Computed values

When LiCa2Mg (space group Fm-3m, #225) is calculated with GGA-PBE, the mean density of states in a window of roughly ±0.2 eV centred on EF is 1.101 states/eV per atom and the average band velocity magnitude at EF is 4.399 10⁵ m/s.

When the point defect Li_Mn in a sheet of manganese(II) bromide (doped with 14.3% lithium) is calculated with GGA-PBE, the work function Φ is 6.1 eV.

When orthorhombic silicon phosphide (space group Cmc21, #36) is calculated with LAK, the harmonic mean of the directional hole effective masses is 0.876 m_e.

When NiCuAl2(100) (space group Imm2, #44) (4.1 Å slab) is calculated with GGA-PBE (remark: doubtful: it includes the strain energy of another functional's geometry), the specific surface energy is 1.6 J m⁻².

We ran optB88-vdW on ordered Hf0.25Zr0.75C (space group Cmmm, #65) and found that its volume is 13 Å³ per atom.

When a slab cut parallel to the (10-10) plane of NbMo2 (≈12-Å-thick layer, film plane {211} in the underlying cubic frame) is calculated with LDA, the work function Φ is 4.2 eV.

We ran GGA-PBEsol on InGaS3(010) (space group Cm, #8) (5.8 Å slab) and found that its electron affinity χ is 4.4 eV.

We ran GGA-PBE on MgHgZnTe3 (space group P3m1) and found that its single-crystal elastic constant C13 is 24.03 GPa, its single-crystal elastic constant C33 is 61.22 GPa, its single-crystal elastic constant C44 is 11.62 GPa, its Poisson's ratio (Hill) is 0.335, its longitudinal wave velocity of the polycrystalline aggregate is 3.194 km s⁻¹ and its transverse sound velocity vt of the polycrystalline aggregate is 1.591 km s⁻¹.

We ran GGA-PBEsol on the point defect Bi_Si (site 4 of 4) in Sn2Si4C5Ge (space group P3m1, #156) (doped with 25% bismuth) and found that its mean density of states in a window of roughly ±0.4 eV centred on EF is 0.056 states/eV per atom.

When niobium pentoxide (space group Pmmn, #59) is calculated with r²SCAN, the E_f is -2.9 eV per atom. Experiment gives Nb2O5 (phase not stated) a formation enthalpy of -463.2 kcal/mol, or -2.869 eV/atom (298 K).

When a (0001) film of Cu (about 8 Å thick, with Rh for the outermost Cu) is calculated with GGA-PBEsol, the mean density of states in a window of roughly ±0.2 eV centred on EF is 0.986 states/eV per atom.

When berndtite (tin disulfide) (space group P-3m1, #164) is calculated with optB88-vdW, the volume is 24 Å³ per atom.